Calculated properties

Task: estimate the DFT-r2SCAN result for the C–Ti complex (C_Si–Ti_Si) in 4H-SiC (4H polytype, charge -1, C1 symmetry, local vibrational mode: the 5th highest of 5, in a phonon gap) (remark: its lab check passed, but had no case like this).
Answer: harmonic isotopic shift Δν relative to ¹²C on ¹³C labeling of the defect's C atom -3.0 cm-1

Q: What does DFT-r2SCAN give for the B–In complex (B_Ga–In_Ga) in GaN (charge 0, C1 symmetry, local vibrational mode: the 2nd highest of 7 found about its light atoms) (remark: the defect has a further local mode, which wasn't calculated; may lie within the host's longitudinal optical band)?
A: The ¹¹B→¹⁰B isotope shift of the harmonic frequency for the defect's B atom is 13.9 cm-1.

Task: estimate the DFT-r2SCAN result for the Al–N complex (Al_Hf–N_O) in HfO₂ (Pca2₁) (charge +1, at a 3-fold site of O, C1 symmetry, local vibrational mode: the only one, mainly a stretch of O-N) (remark: its lab check passed, but had no case like this).
Answer: harmonic wavenumber shift Δν for ¹⁵N-for-¹⁴N substitution at the defect's nitrogen atom -14.9 cm-1 and change in harmonic vibrational frequency on ¹⁸O labelling of one ¹⁶O lying 1.43 Å from the N of the defect -25.7 cm-1

Q: What does DFT-r2SCAN give for Mg on Hf's site next to N on O's site in HfZrO4 (Pc) (polar orthorhombic phase, Hf and Zr in alternate (001) planes, charge +2, at a 3-fold site of O, C1 symmetry, local vibrational mode: the highest of 2) (remark: its lab check passed, but had no case like this)?
A: The harmonic wavenumber shift Δν for ¹⁵N-for-¹⁴N substitution at the defect's nitrogen atom is -22.8 cm-1.